At the r2SCAN+rVV10 level, a silver dopant on a palladium site (AgPd) (next to 2 Co and 10 Pd) in cubic CoPd7 (space group No. 225) (1 in 28) shows a density of states within about 0.4 eV of the Fermi energy of 0.938 states/eV per atom, an electron spin polarization in an energy window around EF of -41.88 %, a total magnetization of the cell of 19.1 μB and a maximum local spin moment of 2.403 μB. According to DFT (PBEsol), a neutral O interstitial in YCu7O12 (space group Im-3) (40-atom cell) has a density of states within about 0.4 eV of the Fermi energy of 0.406 states/eV per atom. According to HSE06 hybrid DFT, tetragonal YGaAl2 (space group No. 123) has a density of states within about 0.4 eV of the Fermi energy of 0.291 states/eV per atom. According to HSE06 hybrid DFT, a lutetium dopant on an yttrium site (LuY) in tetragonal YPt2Cu (space group No. 139) (1 in 8) has a density of states within about 0.4 eV of the Fermi energy of 0.267 states/eV per atom. At the HSE03 level, orthorhombic NbRu2Zn (space group No. 71) shows a density of states within about 0.4 eV of the Fermi energy of 0.652 states/eV per atom. At the DFT-LDA level, tetragonal URh2B2C (space group No. 139) shows a density of states within about 0.4 eV of the Fermi energy of 1.131 states/eV per atom, an electron spin polarization in an energy window around EF of 53.61 % and a maximum local spin moment of 1.456 μB. According to HSE06 hybrid DFT, Sn substituting for Mg in Sr2MgZn (space group R3m) (1 in 7) has a density of states within about 0.4 eV of the Fermi energy of 0.736 states/eV per atom. According to HSE06 hybrid DFT, orthorhombic TaMoGe2Si2 (space group No. 38) has a density of states within about 0.4 eV of the Fermi energy of 0.236 states/eV per atom. According to DFT (PBEsol), hexagonal V2CS (space group No. 194) has a density of states within about 0.4 eV of the Fermi energy of 0.714 states/eV per atom. According to HISS, HfAu (space group Pmma) (remark: doubtful: it relaxed to a cell whose proportions differ from the given one's by over 8%) has a density of states within about 0.4 eV of the Fermi energy of 0.728 states/eV per atom. At the r2SCAN meta-GGA level, a palladium dopant on a titanium site (PdTi) in NiAs-type titanium(II) selenide (1 in 18) shows a density of states within about 0.4 eV of the Fermi energy of 0.725 states/eV per atom. At the DFT (PBEsol) level, orthorhombic ordered NbPd2In0.5Ga0.5 (space group No. 47) shows a density of states within about 0.4 eV of the Fermi energy of 0.644 states/eV per atom. At the r2SCAN meta-GGA level, tetragonal Co6AlGe (space group No. 123) shows a density of states within about 0.4 eV of the Fermi energy of 0.589 states/eV per atom, an electron spin polarization in an energy window around EF of -45.82 % and a maximum local spin moment of 1.977 μB. At the r2SCAN+D3(BJ)-ATM level, the neutral oxygen vacancy (VO) in cubic LaTa4O12 (space group No. 229) (34-atom cell) shows a density of states within about 0.4 eV of the Fermi energy of 0.000 states/eV per atom. At the DFT (PBEsol) level, neutral antimony on the phosphorus site (SbP) in monoclinic BaSb2P (space group No. 12) (32-atom cell) shows a density of states within about 0.4 eV of the Fermi energy of 0.168 states/eV per atom. According to r2SCAN meta-GGA, tetragonal Ca4MgGa3 (space group No. 123) has a density of states within about 0.4 eV of the Fermi energy of 0.433 states/eV per atom. At the HSE06 hybrid DFT level, neutral molybdenum on the tantalum site (MoTa) (site 4 of 5) in orthorhombic Ta7Mo (space group No. 47) (32-atom cell) shows a density of states within about 0.4 eV of the Fermi energy of 0.895 states/eV per atom. At the HSE06 hybrid DFT level, Pd4NiAlP (space group P4/mmm) shows a density of states within about 0.4 eV of the Fermi energy of 0.140 states/eV per atom. According to WC, cubic BaNbO3 has a density of states within about 0.4 eV of the Fermi energy of 0.247 states/eV per atom. At the DFT (PBEsol) level, a neutral platinum interstitial (Pt_i) in tetragonal BaPt2Zn2 (space group No. 139) (25-atom cell) shows a density of states within about 0.4 eV of the Fermi energy of 0.361 states/eV per atom. At the HSE12 level, a lutetium dopant on a zirconium site (LuZr) (site 2 of 2) in monoclinic Zr2Nb2WC5 (space group No. 8) (1 in 6) shows a density of states within about 0.4 eV of the Fermi energy of 0.207 states/eV per atom. At the DFT-LDA level, rhombohedral TaS2 (tantalum disulphide) (space group No. 166) shows a density of states within about 0.4 eV of the Fermi energy of 0.456 states/eV per atom. At the rMGGAC level, a bismuth dopant on a tin site (BiSn) (site 2 of 2) in tetragonal CdSn3Se4 (space group No. 123) (1 in 12) shows a density of states within about 0.4 eV of the Fermi energy of 0.179 states/eV per atom. At the r2SCAN meta-GGA level, monoclinic Au6In2Bi3Sb (space group No. 6) shows a density of states within about 0.4 eV of the Fermi energy of 0.349 states/eV per atom and an excess enthalpy over a mechanical mixture of Cmcm Au3InBi2 and Cmcm Au3InSb2 of -1.336 meV atom⁻¹. At the r2SCAN-L level, Bi substituting for W in WP2 (space group Cmc21) (1 in 12) shows a density of states within about 0.4 eV of the Fermi energy of 0.248 states/eV per atom. According to HSE06 hybrid DFT, monoclinic ordered Ir2RhCoAl3.5Ga0.5 (space group No. 12) (close pair) (remark: doubtful) has a density of states within about 0.4 eV of the Fermi energy of 0.265 states/eV per atom. At the DFT (PBEsol) level, hexagonal W6CoNi3Al6 (space group No. 174) shows a density of states within about 0.4 eV of the Fermi energy of 0.805 states/eV per atom. At the HISS level, ZrIr (space group P21/m) shows a density of states within about 0.4 eV of the Fermi energy of 0.295 states/eV per atom. At the DFT (PBEsol) level, the neutral tantalum vacancy (VTa) in orthorhombic Hf2Ta2C3N (space group No. 47) (32-atom cell) shows a density of states within about 0.4 eV of the Fermi energy of 0.225 states/eV per atom. According to DFT-LDA, tetragonal Ag9ZnAl2 (space group No. 123) has a density of states within about 0.4 eV of the Fermi energy of 0.291 states/eV per atom. According to vdW-DF-cx, a gold dopant on a copper site (AuCu) in tetragonal HgBa2CuO4 (space group No. 123) (1 in 4) has a density of states within about 0.4 eV of the Fermi energy of 0.089 states/eV per atom. At the optB88-vdW level, neutral copper on the palladium site (CuPd) in tetragonal TaPd2Cu (space group No. 139) (32-atom cell) shows a density of states within about 0.4 eV of the Fermi energy of 0.607 states/eV per atom.